First-principles data

crystal & case & method & remark & result \\
\hline
amorphous oxide of Ga and Zn in the atomic ratio 1:1 & Zn atom (neighbours O at 2.02, 2.02 and 2.08 Å; H at 1.58 Å; nearest metal Ga at 2.84 Å; 1.58 Å from the defect) at interstitial H (charge -1; as H on metal; nearest metals Zn at 1.6 Å, Zn at 1.8 Å, Ga at 3.1 Å, Ga at 3.2 Å and Zn at 3.3 Å) & HSE06 ΔSCF on r2SCAN geometries & not checked against measurements; a learned potential made the glass; usually not the lowest form at this charge; without the cell's charged background, about 0.2 eV higher per unit of positive charge & core-level Zn 2p binding-energy shift (relative to its element's mean in the defect-free film) 0.51 eV \\
amorphous oxide of In and Zn in the atomic ratio 1:1 & Zn atom (neighbours O at 1.93, 1.97 and 2.00 Å; H at 1.68 Å; nearest metal Zn at 2.77 Å; 1.68 Å from the defect) at an O vacancy holding one H (charge +1; as H on metal; the missing O was bonded to 1 In and 2 Zn; nearest metals Zn at 1.7 Å, Zn at 1.9 Å, In at 2.2 Å, Zn at 3.3 Å and Zn at 3.5 Å) & r2SCAN ΔSCF & not checked against measurements; a learned potential made the glass; without the cell's charged background, about 0.2 eV higher per unit of positive charge & core-level Zn 2p binding-energy shift (relative to its element's mean in the defect-free film) 1.01 eV \\
amorphous Ga-Zn oxide (Ga:Zn = 5:1) & metal atom (of those within 4 Å) whose 1s level changes most at interstitial H (charge +1) & r2SCAN ΔSCF & not checked against measurements; a learned potential made the glass; without the cell's charged background, about 0.2 eV higher per unit of positive charge; some sites include a lasting rearrangement of the glass & core-level Zn 2p binding-energy shift (relative to its element's mean in the defect-free film, lowest of 11 sites where that is Zn) -0.55 eV; core-level Zn 2p binding-energy shift (relative to its element's mean in the defect-free film, highest of 11 sites where that is Zn) 0.97 eV; core-level Zn 2p binding-energy shift (relative to its element's mean in the defect-free film, mean over the 3 sites where it's bonded to 3 O) 0.76 eV; core-level Zn 2p binding-energy shift (relative to its element's mean in the defect-free film, mean over the 5 sites where it's bonded to 4 O) 0.14 eV; core-level Zn 2p binding-energy shift (relative to its element's mean in the defect-free film, mean over the 3 sites where it's bonded to 5 O) -0.15 eV \\
amorphous InGaZnO$_{4}$ (a-InGaZnO$_{4}$) & Zn atom (neighbours O at 1.94, 2.00 and 2.00 Å; H at 1.61 Å; nearest metal Ga at 2.81 Å; 1.61 Å from the defect) at an O vacancy with one H 2.2 Å away (charge -1; as H on metal; the missing O was bonded to 1 In, 1 Ga and 1 Zn; the metals nearest to the vacant site are In at 1.6 Å, Ga at 1.7 Å, Zn at 2.5 Å, Zn at 2.7 Å and Ga at 3.7 Å) & LAK ΔSCF on r2SCAN geometries & not checked against measurements; a learned potential made the glass; metals trap two of the electrons, and in HSE06 such forms are almost never as stable as charge +1; without the cell's charged background, about 0.2 eV higher per unit of positive charge & core-level Zn 2p binding-energy shift (relative to its element's mean in the defect-free film) 0.24 eV \\
zincblende zinc sulfide & vacant S site (Va$_{\mathrm{S}}$), charge +2, atom: Zn with 3 S at 2.25 Å, 2.9 Å from the defect & r2SCAN ΔSCF & such values missed their lab check, which had only other elements & core-level Zn 2p binding-energy shift (relative to the perfect crystal) 1.37 eV; initial-state part of the Zn 2p shift (relative to the perfect crystal) 1.36 eV; final-state (screening) part of the Zn 2p shift (relative to the perfect crystal) 0.01 eV \\
amorphous In-Ga-Zn oxide (In:Ga:Zn = 5:1:6) & Zn atom (with a share of the trapped electrons; neighbours O at 1.96, 2.07 and 2.07 Å; nearest metal Zn at 2.75 Å; 1.81 Å from the defect) at an O vacancy with one H 3.3 Å away (charge -1; as H on metal; the missing O was bonded to 2 In and 2 Zn; the metals nearest to the vacant site are In at 1.6 Å, Zn at 1.8 Å, Zn at 2.0 Å, Zn at 2.3 Å and Zn at 3.6 Å) & HSE06 ΔSCF on r2SCAN geometries & not checked against measurements; a learned potential made the glass; it may ionize in a larger cell; metals trap two of the electrons, and in HSE06 such forms are almost never as stable as charge +1; without the cell's charged background, about 0.2 eV higher per unit of positive charge & core-level Zn 2p binding-energy shift (relative to its element's mean in the defect-free film) -0.21 eV \\
a-In–Ga–Zn–O with cation ratio In:Ga:Zn = 1:3:6 & Zn atom (neighbours O at 1.83, 1.88 and 1.89 Å; nearest metal Zn at 2.99 Å; 2.62 Å from the defect) at an O vacancy (charge +2; the missing O was bonded to 4 Zn; nearest metals Zn at 2.1 Å, Zn at 2.6 Å, Zn at 2.8 Å, Zn at 2.9 Å and Ga at 3.5 Å) & HSE06 ΔSCF on r2SCAN geometries & not checked against measurements; a learned potential made the glass; without the cell's charged background, about 0.2 eV higher per unit of positive charge & core-level Zn 2p binding-energy shift (relative to its element's mean in the defect-free film) 0.81 eV \\
amorphous oxide of In and Zn in the atomic ratio 1:2 & Zn atom (neighbours O at 1.95, 1.99 and 2.07 Å; H at 1.62 Å; nearest metal Zn at 2.95 Å; 1.62 Å from the defect) at an O vacancy holding two H (charge 0; as two H on metals; the missing O was bonded to 2 In and 2 Zn; nearest metals Zn at 1.9 Å, In at 2.4 Å, Zn at 2.6 Å, In at 2.8 Å and Zn at 3.0 Å) & r2SCAN ΔSCF & not checked against measurements; a learned potential made the glass & core-level Zn 2p binding-energy shift (relative to its element's mean in the defect-free film) 0.18 eV \\
amorphous oxide of In and Zn in the atomic ratio 1:5 & nearest metal to an H on metal at an O vacancy holding two H (charge +2) & r2SCAN ΔSCF & not checked against measurements; a learned potential made the glass; without the cell's charged background, about 0.2 eV higher per unit of positive charge; some sites include a lasting rearrangement of the glass & core-level Zn 2p binding-energy shift (relative to its element's mean in the defect-free film, mean over 5 sites where that is Zn) 0.25 eV; core-level Zn 2p binding-energy shift (relative to its element's mean in the defect-free film, lowest of 5 sites where that is Zn) 0.12 eV; core-level Zn 2p binding-energy shift (relative to its element's mean in the defect-free film, highest of 5 sites where that is Zn) 0.36 eV \\
a-In–Ga–Zn–O with cation ratio In:Ga:Zn = 3:1:2 & Zn atom (neighbours O at 1.91, 1.92, 2.00 and 2.03 Å; nearest metal Ga at 2.77 Å; 3.78 Å from the defect) at interstitial H (charge +1; as a hydroxyl; nearest metals Ga at 2.3 Å, In at 2.7 Å, In at 2.7 Å, In at 2.9 Å and In at 2.9 Å) & LAK ΔSCF on r2SCAN geometries & not checked against measurements; a learned potential made the glass; includes a lasting rearrangement of the glass; without the cell's charged background, about 0.2 eV higher per unit of positive charge & core-level Zn 2p binding-energy shift (relative to its element's mean in the defect-free film) -0.02 eV \\
amorphous In-Ga-Zn oxide (In:Ga:Zn = 1:2:1) & Zn atom (neighbours O at 1.86, 1.96, 1.97 and 2.11 Å; nearest metal Zn at 2.68 Å; 3.55 Å from the defect) at interstitial H (charge +1; as a hydroxyl; nearest metals Ga at 2.3 Å, In at 2.6 Å, Ga at 2.8 Å, Ga at 2.8 Å and Ga at 2.9 Å) & r2SCAN ΔSCF & not checked against measurements; a learned potential made the glass; without the cell's charged background, about 0.2 eV higher per unit of positive charge & core-level Zn 2p binding-energy shift (relative to its element's mean in the defect-free film) 0.55 eV \\
a-In–Ga–Zn–O with cation ratio In:Ga:Zn = 3:2:1 & Zn atom (with a share of the trapped electrons; neighbours O at 2.01, 2.09 and 2.11 Å; nearest metal Ga at 2.65 Å; 1.59 Å from the defect) at an O vacancy (charge 0; the missing O was bonded to 1 In, 1 Ga and 1 Zn; nearest metals Zn at 1.6 Å, Ga at 1.6 Å, In at 2.2 Å, Ga at 3.2 Å and Ga at 3.7 Å) & LAK ΔSCF on r2SCAN geometries & not checked against measurements; a learned potential made the glass & core-level Zn 2p binding-energy shift (relative to its element's mean in the defect-free film) 0.10 eV \\
amorphous oxide of Ga and Zn in the atomic ratio 1:5 & nearest metal to an H on metal at interstitial H (charge -1) & HSE06 ΔSCF on r2SCAN geometries & not checked against measurements; a learned potential made the glass; without the cell's charged background, about 0.2 eV higher per unit of positive charge; some sites include a lasting rearrangement of the glass; most sites probably have a lower form & core-level Zn 2p binding-energy shift (relative to its element's mean in the defect-free film, mean over 26 sites where that is Zn) -0.01 eV; core-level Zn 2p binding-energy shift (relative to its element's mean in the defect-free film, lowest of 26 sites where that is Zn) -0.52 eV; core-level Zn 2p binding-energy shift (relative to its element's mean in the defect-free film, highest of 26 sites where that is Zn) 0.45 eV; core-level Zn 2p binding-energy shift (relative to its element's mean in the defect-free film, mean over the 23 sites where it's bonded to 3 O and 1 H) 0.04 eV; core-level Zn 2p binding-energy shift (relative to its element's mean in the defect-free film, mean over the 3 sites where it's bonded to 4 O and 1 H) -0.38 eV \\
amorphous oxide of In and Zn in the atomic ratio 1:3 & Zn atom (with a share of the trapped electrons; neighbours O at 1.94, 2.02 and 2.04 Å; nearest metal Zn at 2.69 Å; 1.44 Å from the defect) at an O vacancy with one H 3.0 Å away (charge -1; as H on metal; the missing O was bonded to 1 In and 3 Zn; the metals nearest to the vacant site are Zn at 1.4 Å, Zn at 1.5 Å, In at 2.1 Å, Zn at 2.5 Å and Zn at 3.2 Å) & HSE06 ΔSCF on r2SCAN geometries & not checked against measurements; a learned potential made the glass; it may ionize in a larger cell; metals trap two of the electrons, and in HSE06 such forms are almost never as stable as charge +1; without the cell's charged background, about 0.2 eV higher per unit of positive charge & core-level Zn 2p binding-energy shift (relative to its element's mean in the defect-free film) -0.07 eV \\
SiO$_{2}$ on InGaZnO$_{4}$ (both amorphous, model 2) & Zn atom (bonded to 3 O at 1.89 to 1.97 Å and 1 F at 2.14 Å; bonded to the added F; 4.2 Å into the amorphous InGaZnO4 from the interface) at an O vacancy with added F (charge +1; 3.5 Å into the amorphous InGaZnO4 from the interface) in a stack & PBEsol ΔSCF on HSE06 geometries & atoms' shifts narrowly missed their lab check; one small model of the interface & core-level Zn 2p binding-energy shift (relative to the mean line inside the amorphous InGaZnO4 without the defect) 0.83 eV; initial-state part of the Zn 2p shift (relative to the mean line inside the amorphous InGaZnO4 without the defect) 0.70 eV; final-state (screening) part of the Zn 2p shift (relative to the mean line inside the amorphous InGaZnO4 without the defect) 0.13 eV \\
a-In–Ga–Zn–O with cation ratio In:Ga:Zn = 1:1:2 & Zn atom (with a share of the trapped electrons; neighbours O at 1.96, 1.96 and 2.19 Å; nearest metal Ga at 2.51 Å; 1.58 Å from the defect) at an O vacancy holding one H (charge -1; as H on metal; the missing O was bonded to 1 Ga and 2 Zn; nearest metals Zn at 1.6 Å, Ga at 1.7 Å, Zn at 2.1 Å, Zn at 3.2 Å and Ga at 3.3 Å) & HSE06 ΔSCF on r2SCAN geometries & not checked against measurements; a learned potential made the glass; it may ionize in a larger cell; metals trap two of the electrons, and in HSE06 such forms are almost never as stable as charge +1; without the cell's charged background, about 0.2 eV higher per unit of positive charge & core-level Zn 2p binding-energy shift (relative to its element's mean in the defect-free film) -0.49 eV \\